{"formula": "HgAcCsSe3", "sg": "#63", "xc": "r2SCAN+rVV10", "volume [Å³ per atom]": 34.6}
{"formula": "RuGd6Si2S14", "sg": "#143", "xc": "r2SCAN", "energy above hull [meV/atom]": 0.0, "cohesive energy [eV/atom]": 5.34, "density [g/cm³]": 5.33}